First-principles data

According to r2SCAN, the (0001) surface plane of titanium indium nitride (Ti6In2N) (space group P-3m1, #164) (2 Ti termination above TiIn) has an out-of-plane displacement of outer titanium atoms (positive away from the slab centre) of -0.05 angstrom.

At the DD-RSH-CAM level, Sn_In in silver bismuth indium sulfide (AgBi2InS5) (space group Cmc21, #36) shows an ε(+/−) − E_v of 1.25 eV and an E_c − ε(+/−) of 0.79 eV.

According to r2SCAN, the (10-10) surface of Ba3Ga2ZrO8 (space group P-3m1) (ending in BaGaO2 over 2 O, from the bulk band edges) has an electron affinity (EA) of 0.32 eV.

At the r2SCAN+rVV10 level, the (0001) surface plane of nickel gallium selenide (NiGa2Se4) (space group P-3m1, #164) (Se termination above Ga) shows an out-of-plane displacement of outer selenium atoms (positive away from the slab centre) of 0.00 angstrom.

According to HSE06, a random substitutional alloy of MoS0.222Se1.778 (space group P63/mmc, #194) has an E_c(K) − E_VBM of 1.54 eV.

According to HSE06, the Sr_Zr–Sr_Zr center in baddeleyite (ZrO2) has a net magnetic moment of the defect with charge -4 of 0 μ_B.

According to r2SCAN with HSE06 band edges, interstitial Li in LiBO2 (space group I-42d) has an ε(+/0) − E_v of 9.08 eV and an E_c − ε(+/0) of 0.13 eV.

At the r2SCAN with HSE06 band edges level, V_Ca in calcium magnesium oxide (Ca3MgO4) (space group Cmmm, #65) (Wyckoff site 2a, x = 0, y = 0, z = 0) (remark: further charges may be stable) shows a number of singly occupied orbitals in the +2 charge state of 0.00, a number of singly occupied orbitals in the -1 charge state of 1 and a number of singly occupied orbitals in the -2 charge state of 0.00.

According to r2SCAN+rVV10 with HSE06 band edges, Al_Zn in cadmium zinc selenide (Cd2ZnSe3) (space group Imm2, #44) (growth conditions most conducive to defect formation) has a midgap formation energy of -0.53 eV.

According to r2SCAN, the (001) surface plane of Ga3 Ge2 Ir1 Sc1 Y2 (space group Amm2, #38) (Ga termination above 2 Y) has a vacuum work function of 2.93 eV.

According to r2SCAN, the (22-1) surface plane of beta-OsP4 (2 P termination above Os3P8, from the bulk band edges) has a VBM depth below vacuum of 5.40 eV.

According to HSE06, the (102) surface of BaZnPF (space group P4/nmm) (ending in ZnF over Ba, from the bulk band edges) has an electron affinity (EA) of 2.56 eV.

According to r2SCAN, the (100) surface plane of BaAuGa intermetallic (space group P213, #198) (Ga termination above Ba) has a vacuum work function of 2.89 eV.

According to r2SCAN, the (110) surface plane of In1 N1 O1 Zn1 (space group Pmc21, #26) (In1 N1 O1 Zn1 termination above In1 N1 O1 Zn1, from the bulk band edges) has a VBM depth below vacuum of 5.60 eV.

According to r2SCAN, the V_O–Ti_Hf center in monoclinic HfO2 (space group P21/c, #14) has a lowest obtained energy ΔE_min at 3.57 Å defect spacing and charge +2, measured from the closest-pair configuration of 0.43 eV, a lowest obtained energy ΔE_min at 3.73 Å defect spacing and charge +2, measured from the closest-pair configuration of 0.50 eV, a lowest obtained energy ΔE_min at 3.92 Å defect spacing and charge +2, measured from the closest-pair configuration of 0.51 eV, a lowest obtained energy ΔE_min at 4.28 Å defect spacing and charge +2, measured from the closest-pair configuration of 0.37 eV, a lowest obtained energy ΔE_min at 4.52 Å defect spacing and charge +2, measured from the closest-pair configuration of 0.43 eV and a lowest obtained energy ΔE_min at 4.77 Å defect spacing and charge +2, measured from the closest-pair configuration of 0.47 eV.

According to r2SCAN, the (101) surface plane of zirconium cobalt germanide (Zr4Co4Ge7) (space group I4/mmm, #139) (Zr2Ge2 termination above 2 Co) has a vacuum work function of 3.89 eV.